{"compound": "ZB indium monophosphide", "system": "Ga_P, ground-state configuration in each charge state", "method": "HSE06", "remark": "the same atoms are lower as another defect; the spin is unsure", "defect relaxation volume in charge state +1 at E_F = E_VBM [Å³]": 13.4, "relaxation volume in charge state +1 with the Fermi level at the conduction band minimum [Å³]": 27.6, "formation energy shift per percent of tensile biaxial (001) strain, q = +1, at E_F = E_V [meV/%]": -54, "rate of change of formation energy with axial tensile strain, stress applied along [110] only, charge +1, electron chemical potential at the valence band maximum [meV/%]": -27}
{"compound": "Si2N2O", "space_group": "Cmc21", "system": "interstitial Ni, in the lowest form on its migration path", "method": "HSE06", "remark": "a rival form or path lies close; not checked against measurements", "relaxation volume ΔV_rel of the 0 charge state [Å³]": -0.5}
{"compound": "ordered Hf0.5Zr0.5O2", "space_group": "No. 7", "system": "Si_Hf–W_Hf complex, chemically ordered alloy, most stable configuration at every charge state", "method": "HSE06", "remark": "energies and stresses disagree on it; not checked against measurements", "defect relaxation volume in charge state +2 at E_F = E_VBM [Å³]": -4.4, "relaxation volume in charge state +2 with the Fermi level at the conduction band minimum [Å³]": -0.9}
{"compound": "HfO2", "space_group": "Pca21", "system": "Al on Hf's site next to Y on Hf's site, in its lowest form at each charge", "method": "r2SCAN", "remark": "not checked against measurements", "relaxation volume ΔV_rel of the 0 charge state [Å³]": 6.9, "strain derivative of the formation energy in charge state 0 under tensile biaxial strain in the (001) plane [meV/%]": -85, "slope of defect formation energy vs. axial tensile strain, uniaxial stress in the [100] direction, q = 0 [meV/%]": 9}
{"compound": "bixbyite indium sesquioxide", "space_group": "No. 206", "system": "Sn_In–V_In complex, ground-state configuration in each charge state", "method": "DD-r2SCAN", "remark": "not checked against measurements", "defect relaxation volume in charge state -2 at E_F = E_VBM [Å³]": 3.6, "relaxation volume in charge state -2 with the Fermi level at the conduction band minimum [Å³]": -7.8, "lowest (most negative or least positive) strain derivative of the formation energy among defect orientations, (001) biaxial tension, charge state -2, Fermi level at the valence band maximum [meV/%]": -51, "biaxial strain coefficient of the defect formation energy ((001) plane, tensile positive), highest value over all orientations, charge state -2, Fermi energy at the valence-band edge [meV/%]": -24, "lowest slope of formation energy vs. tensile strain among defect orientations, uniaxial stress along [110], charge -2, Fermi level at the valence band maximum [meV/%]": -56, "formation energy change per unit tensile strain under [110] uniaxial stress, highest value over orientations, q = -2, E_F at the valence band maximum [meV/%]": 23}
{"compound": "rhombohedral lanthanum aluminum oxide", "space_group": "No. 167", "system": "Ca_La, ground-state configuration in each charge state", "method": "HSE06", "remark": "rough, as the host's stress is far from linear; not checked against measurements", "defect relaxation volume in charge state -1 at E_F = E_VBM [Å³]": -1.9, "relaxation volume in charge state -1 with the Fermi level at the conduction band minimum [Å³]": -0.4, "formation energy shift per percent of tensile biaxial (001) strain, q = -1, at E_F = E_V [meV/%]": 43, "rate of change of formation energy with axial tensile strain, stress applied along [100] only, charge -1, electron chemical potential at the valence band maximum [meV/%]": 10}
{"compound": "cubic diamond (carbon)", "system": "Mg_C–N_C complex, ground-state configuration in each charge state", "method": "r2SCAN", "defect relaxation volume in charge state -1 at E_F = E_VBM [Å³]": 10.3, "relaxation volume in charge state -1 with the Fermi level at the conduction band minimum [Å³]": 9.5, "formation energy shift per percent of tensile biaxial (001) strain, q = -1, at E_F = E_V [meV/%]": -518, "lowest slope of formation energy vs. tensile strain among defect orientations, uniaxial stress along [110], charge -1, Fermi level at the valence band maximum [meV/%]": -259, "formation energy change per unit tensile strain under [110] uniaxial stress, highest value over orientations, q = -1, E_F at the valence band maximum [meV/%]": -252}
{"compound": "zinc-blende GaSb", "space_group": "F-43m", "system": "Sb on Ga's site, in its lowest form at each charge", "method": "r2SCAN", "remark": "not checked against measurements", "defect relaxation volume in charge state +2 at E_F = E_VBM [Å³]": 21.8, "relaxation volume in charge state +2 with the Fermi level at the conduction band minimum [Å³]": 67.0, "formation energy shift per percent of tensile biaxial (001) strain, q = +2, at E_F = E_V [meV/%]": -84, "rate of change of formation energy with axial tensile strain, stress applied along [110] only, charge +2, electron chemical potential at the valence band maximum [meV/%]": -41}
{"compound": "α-aluminium oxide", "system": "Ge_Al–Si_Al complex, ground-state configuration in each charge state", "method": "DD-r2SCAN", "remark": "the pair may not be bound; not checked against measurements", "defect relaxation volume in charge state +2 at E_F = E_VBM [Å³]": -0.5, "relaxation volume in charge state +2 with the Fermi level at the conduction band minimum [Å³]": 15.6, "formation energy shift per percent of tensile biaxial (001) strain, q = +2, at E_F = E_V [meV/%]": 185, "lowest slope of formation energy vs. tensile strain among defect orientations, uniaxial stress along [100], charge +2, Fermi level at the valence band maximum [meV/%]": 65, "formation energy change per unit tensile strain under [100] uniaxial stress, highest value over orientations, q = +2, E_F at the valence band maximum [meV/%]": 66}
{"compound": "zincblende gallium monophosphide", "system": "Re_Ga, ground-state configuration in each charge state", "method": "DD-r2SCAN", "remark": "not checked against measurements", "defect relaxation volume in charge state -1 at E_F = E_VBM [Å³]": -1.7, "relaxation volume in charge state -1 with the Fermi level at the conduction band minimum [Å³]": 1.2, "formation energy shift per percent of tensile biaxial (001) strain, q = -1, at E_F = E_V [meV/%]": 11, "lowest slope of formation energy vs. tensile strain among defect orientations, uniaxial stress along [110], charge -1, Fermi level at the valence band maximum [meV/%]": -8, "formation energy change per unit tensile strain under [110] uniaxial stress, highest value over orientations, q = -1, E_F at the valence band maximum [meV/%]": 18}
{"compound": "cubic Y2O3", "space_group": "Ia-3", "system": "interstitial Ni, in the lowest form on its migration path", "method": "PBEsol", "remark": "not checked against measurements", "defect relaxation volume in charge state +2 at E_F = E_VBM [Å³]": 5.4, "relaxation volume in charge state +2 with the Fermi level at the conduction band minimum [Å³]": 13.6}
{"compound": "zincblende zinc(II) sulfide", "system": "N_i, minimum-energy geometry along the jump path", "method": "PBEsol", "remark": "a rival form or path lies close; not checked against measurements", "defect relaxation volume in charge state -1 at E_F = E_VBM [Å³]": 10.5, "relaxation volume in charge state -1 with the Fermi level at the conduction band minimum [Å³]": 1.8}